Computed values

Crystal	System	Functional	Remark	E(adsorbed products) − E(separated reactants) [eV]	net reaction energy with reactants and products at infinite separation [eV]	Energy cost of desorbing the volatile by-product [eV]
non-crystalline HfO$_{2}$ with 6.7 surface OH groups per square nanometer	reaction C2H3O2* + H2O → AcOH + OH* at a full inhibitor layer of acetic acid (bound by AcOH + OH* → C2H3O2* + H2O; 6.7 per nm²), surface cell area 1.19 nm²	r2SCAN+rVV10	this method missed its lab check on layers' densities and losses; one patch of a glass that a learned potential made	0.25	1.03	0.78